crystal & symmetry & case & method & remark & ¹⁷O CQ [MHz] & Voronoi spin population of the atom [electrons] \\
\hline
monoclinic HfO2 & P21/c & P on O's site, charge +2, spin 1/2, on the O site with 3 Hf at a mean 2.08 Å, about C1 symmetry, nucleus: O with 4 Hf at 2.04 to 2.27 Å, 2.55 Å from the atom with the most spin & r2SCAN on HSE06 geometries & this charge is never the stable one & -1.34 & 0.024 \\